First-principles data

NbAl8 intermetallic [I4/mmm, no. 139]
functional: PET-OMat-S (machine-learned potential)
lowest optical phonon at the zone centre (negative if imaginary): 60.14 cm⁻¹

MgY3Al2 intermetallic [P4/mmm, no. 123]
functional: DFT-PBEsol
lowest optical phonon at the zone centre (negative if imaginary): 97.41 cm⁻¹